Computed values

With DFT (LDA), we obtain for TiOsIrIn (space group F-43m) a volume of 15.0 Å³ per atom. With hybrid DFT (HSE06), we obtain for rhombohedral bismuth sulphide (space group R-3c) a theoretical band gap of 1.72 eV. In experiments on Bi2S3 (phase not stated), the band gap is 1.3 eV (direct, approximate). With PET-OMat-S+D3(BJ) (machine-learned potential), we obtain for trigonal elemental sulfur (space group P3221) (+1.5% uniaxial deformation along [0001], cell otherwise fixed) (remark: doubtful: it relaxed to a cell whose proportions differ from the given one's by over 8%; without LO-TO splitting) a top optical phonon of 488 cm⁻¹. In experiments on unstrained S (orthorhombic (rhombic), Fddd), the highest zone-centre phonon is 473 cm⁻¹ (polycrystal, 300 K, Raman-active Ag internal mode, Raman scattering). With DFT (r2SCAN), we obtain for monoclinic Cs2BaCa2Se4 (space group C2/m) a mean electronic relative permittivity of 3.749 and a long-wavelength refractive index (mean over directions) of 1.936. Calculations on tetragonal Mg2AlNbO6 (space group I4/m) with DFT-PBEsol yield a volume of 10.3 Å³ per atom. Calculations on monoclinic HgGa2S2Se2 (space group C2) (shear strain of +1.5% between the [100] and [010] directions) with ωB97X yield a theoretical band gap of 6.41 eV. Calculations on trigonal HfZr2S2Se4 (space group P3m1) with MACE-MPA-0+D3(BJ) (machine-learned potential) yield a lowest optical phonon at the zone centre (negative if imaginary) of 19.21 cm⁻¹. With hybrid DFT (HSE06), we obtain for monoclinic ZnCdP4 (space group Pc) a theoretical band gap of 2.15 eV. With M08-HX, we obtain for rhombohedral In3Al2AsSb4 (space group R3m) (at p = 3 GPa) a theoretical band gap of 2.90 eV. With PET-OMAD-S (machine-learned potential), we obtain for tetragonal WMoGeSi3 (space group P4/mmm) a bulk modulus of 200 GPa. Calculations on tetragonal Ti6Fe4ZnIn (space group I4/mmm) with DFT-PBEsol yield a bulk modulus of 160 GPa. With MACE-MPA-0 (machine-learned potential), we obtain for orthorhombic Ni2PdSn (space group Cmcm) a bulk modulus of 149 GPa. Calculations on Sr3Se2Te (space group P-3m1) with DFT (r2SCAN) yield a hole mass (harmonic mean over directions) of 0.499 m_e. With DFT-PBEsol, we obtain for orthorhombic CdZn2STe2 (space group C222) (remark: without LO-TO splitting) a top optical phonon of 247 cm⁻¹. Calculations on chalcopyrite-type zinc germanium diphosphide ((001)-plane biaxial strain: -1.5%) with SCAN yield a theoretical band gap of 1.34 eV. Experimentally, unstrained ZnGeP2 (I-42d) has a band gap of 2.2 eV. With WC, we obtain for LaNiSi (space group I41md) a volume of 19.8 Å³ per atom. Calculations on tetragonal Al2LaPtGa (space group I4mm) with rVV10 yield a density of states within about 0.2 eV of the Fermi level of 0.496 states/eV per atom. With DFT-PBEsol, we obtain for tetragonal TiZrTa2Ge2 (space group I4mm) (remark: without LO-TO splitting) a top optical phonon of 262 cm⁻¹. With optB88-vdW, we obtain for δ-Pd2Al3 (at p = 4.5 GPa) (remark: without LO-TO splitting) a top optical phonon of 340 cm⁻¹. With DFT (r2SCAN), we obtain for monoclinic calcium indium oxide (space group P21/m) a static permittivity of 13.7. With DFT (r2SCAN), we obtain for rhombohedral Hf2IrAl3 (space group R-3m) a volume of 16.6 Å³ per atom. With DFT (LDA), we obtain for orthorhombic Cs2SnBr2Cl2I2 (space group Fmmm) (remark: doubtful) a hole mass (harmonic mean over directions) of 0.767 m_e. Calculations on monoclinic Ac4N2O2BrCl (space group Cm) with DFT (LDA) (remark: doubtful: it includes the strain energy of another functional's geometry) yield an energy of mixing from Ac2NOCl and Ac2NOBr in the P3m1 structure of 4.204 meV/atom. With DFT (r2SCAN), we obtain for SrAu2Al3 (space group P6/mmm) a density of states within about 0.4 eV of the Fermi level of 0.321 states/eV per atom and a highest zone-centre vibration of the computed cell of 361.3 cm⁻¹.